| Compound | Space group | Theory | Result |
|---|---|---|---|
| In3CuCa3Si2 | P-62m | DFT-r2SCAN | nearest neighbours (In–Si) 2.80 Å; nearest neighbours (Cu–In) 2.84 Å; nearest neighbours (Ca–Cu) 3.02 Å |
| Be2LaLiH8 | P-3 | DFT-r2SCAN | nearest neighbours (Be–H) 1.41 Å; nearest neighbours (Li–H) 1.93 Å; nearest neighbours (La–H) 2.40 Å |
| Ti8PdAg3 | P4/mmm | DFT-r2SCAN | nearest neighbours (Ti–Pd) 2.78 Å; nearest neighbours (Ti–Ti) 2.79 Å; nearest neighbours (Ti–Ag) 2.91 Å |
| Au5Ca6 | Immm | DFT-r2SCAN | nearest neighbours (Ca–Au) 3.10 Å |
| SnTeSe | Pnma | r2SCAN+rVV10 | nearest neighbours (Sn–Se) 2.74 Å; nearest neighbours (Te–Te) 2.94 Å |
| ZnNa3H5 | I4/mcm | DFT-r2SCAN | nearest neighbours (Zn–H) 1.62 Å; nearest neighbours (Na–H) 2.29 Å |
| Cs2OHF | P2_1/m | DFT-r2SCAN | nearest neighbours (O–H) 0.96 Å; nearest neighbours (Cs–O) 2.87 Å; nearest neighbours (Cs–F) 2.98 Å |
| CrSc2MnO6 | P2_1/c | r2SCAN+U | nearest neighbours (Mn–O) 1.91 Å; nearest neighbours (Cr–O) 1.97 Å; nearest neighbours (Sc–O) 2.03 Å |